Computed values

## 6R-tantalum(IV) sulfide, substitutional Ge impurity at the S site (site 3 of 4), on 1 of 16 sublattice sites
r²SCAN+D3(BJ)+SOC results
remark: doubtful: it includes the strain energy of another functional's geometry
substitution energy: 3.71 eV

## Sc₃CuZn₃Si₂(101̄0) slab in P6̄2m, hexagonal, 11.1 Å thick film
DFT (PBEsol) results
density of states within about 0.2 eV of the Fermi level: 0.539 states/eV per atom

## RhPtGa4 in P4/mmm, Zn substituting for Ga, 1 in 16
DFT-LDA results
density of states within about 0.4 eV of the Fermi level: 0.438 states/eV per atom

## PbRu₂ZrO₆ in R3, rhombohedral
MS-PBEl results
density of states within about 0.4 eV of the Fermi level: 0.449 states/eV per atom
spin polarisation near the Fermi level: -62.05 %
largest spin moment on one atom: 0.751 μB

## Li₂Ag₂TiS₄ in I4̄2m, tetragonal, substitutional Sb impurity at the Ti site, on 1 of 4 sublattice sites
DFT (PBEsol) results
net spin moment of the cell: 1 μB
largest spin moment on one atom: 0.149 μB

## Ge3SeTe2 in P3m1, S substituting for Se, 1 in 4
r2SCAN meta-GGA results
lattice constant a: 4.090 Å
lattice constant c: 10.90 Å
mean distance from the doped site to its 6 nearest neighbours: 2.898 Å
change in volume per atom: -0.825 %

## Ti₂CrN₃ in P3̄m1, trigonal, neutral missing Cr atom, 48-atom simulation cell, with respect to the elemental phases
DFT (PBEsol) results
defect formation energy: 1.12 eV

## Zr₂S₃OI₄ in P1, triclinic
HSE06+D3 results
energy of mixing from ZrS2I2 and ZrO2I2 in the P-1 structure: -30.45 meV/atom

## Sc₂Zn₂Al in P4/mbm, tetragonal
DFT (PBEsol) results
lowest optical phonon at the zone centre (negative if imaginary): 111.5 cm⁻¹

## Ti₂Ru in Cmcm, orthorhombic, neutral Ti-on-Ru antisite, simulation box of 36 atoms
r²SCAN+D3(BJ)-ATM results
density of states within about 0.4 eV of the Fermi level: 0.790 states/eV per atom

## chalcopyrite magnesium silicon arsenide in I4̄2d, tetragonal, substitutional Sn impurity at the As site, dopant: Sn, 12.5%
r2SCAN meta-GGA results
net spin moment of the cell: 1 μB
largest spin moment on one atom: 0.207 μB

## Fe5Pt3Pd2 in P4/mmm, (101) surface, 10.6 Å film
DFT (PBEsol) results
surface energy: 2.38 J/m2

## Ba3SrTa2O9 in P-3m1, S substituting for O (6-fold site), 1 in 27
r2SCAN meta-GGA results
lattice constant a: 6.038 Å
lattice constant c: 7.492 Å
mean distance from the doped site to its 2 nearest neighbours: 2.538 Å
change in volume per atom: 2.352 %

## Ti₇Cr₆ in R3̄m, rhombohedral
HSE06 hybrid DFT results
density of states within about 0.4 eV of the Fermi level: 0.891 states/eV per atom

## Y₃Rh₂In(110) slab in P4/mmm, tetragonal, 9.5 Å thick film
vdW-DF2 results
work function: 3.75 eV

## ZnSiO₃ (zinc metasilicate) in Ibam, orthorhombic, substitutional Ga impurity at the Si site, on 1 of 8 sublattice sites
HSE06 hybrid DFT results
lattice constant a: 9.269 Å
lattice constant b: 11.12 Å
lattice constant c: 5.499 Å
mean distance from the doped site to its 4 nearest neighbours: 1.810 Å
change in volume per atom: 1.147 %

## Li₂ZrO₃ (lithium metazirconate) in Cmmm, orthorhombic, (100) surface plane, 6.3 Å thick film
DFT-LDA results
remark: doubtful: it includes the strain energy of another functional's geometry
surface energy: 1.28 J/m2

## Co₂Fe(101) slab in I4/mcm, tetragonal, 5.1 Å thick film
DFT (PBEsol) results
net moment: 2.05 μB/atom

## La₈Ir₃Te₄Se in R3̄m, rhombohedral, neutral missing La atom (next to 3 Ir and 3 Te), simulation box of 32 atoms
DFT (PBEsol) results
density of states within about 0.4 eV of the Fermi level: 0.640 states/eV per atom

## RbNa₂SbO₄ in I4̄2m, tetragonal
DFT (PBEsol) results
calculated band gap: 2.67 eV

## BaRuV2O8 in P-3m1
MACE-MPA-0 (machine-learned potential) results
volume: 16.5 Å³/atom

## CaFeSbO₅ in C2/c, monoclinic
Hartree-Fock results
largest spin moment on one atom: 4.436 μB

## Ga5NPAs3 in Cm, (010) surface, 3.8 Å film
HSEsol results
ionization energy: 6.01 eV

## MgSnIn₄S₈ in R3m, rhombohedral, substitutional Pb impurity at the In site (6-fold site), on 1 of 8 sublattice sites
N12 results
remark: doubtful: it includes the strain energy of another functional's geometry
substitution energy: 0.43 eV